Simulation summary

Q: What does r2SCAN meta-GGA give for TaBO4 [I41/amd]?
A: The average energy of the polar LO modes is 95 meV.